At the r2SCAN+rVV10 level, At2Eu2S (space group No. 166) shows a magnetic moment of 2.8 μB per atom.

According to r2SCAN+rVV10, Rb3CePu2Te6 (space group C2/m) has a magnetic moment of 0.0 μB per atom.

According to r2SCAN+U, NaCo(SO4)F·2H2O (space group No. 11) has a magnetic moment of 0.0 μB per atom.

According to r2SCAN+U+rVV10, I8K2Mn3 (space group No. 12) has a magnetic moment of 0.0 μB per atom.

At the r2SCAN level, TiFeCo6 (space group P4/mmm) shows a magnetic moment of 1.4 μB per atom.

At the r2SCAN+U level, Mg2NiO8Ta2 (space group No. 15) shows a magnetic moment of 0.2 μB per atom.

According to r2SCAN+U, CuMg30ZnO32 (space group P4/mmm) has a magnetic moment of 0.0 μB per atom.

According to r2SCAN, As4CoIr3La2 (space group No. 115) has a magnetic moment of 0.0 μB per atom.

According to r2SCAN, CdF6K2Pd (space group No. 225) has a magnetic moment of 0.0 μB per atom.

At the r2SCAN level, ordered MnTe0.75Se0.25 (space group No. 187) shows a magnetic moment of 0.0 μB per atom.

At the r2SCAN+rVV10 level, Ba2InMnSe5 (space group No. 36) shows a magnetic moment of 0.4 μB per atom.

At the r2SCAN level, CoIrLa (space group No. 12) shows a magnetic moment of 0.0 μB per atom.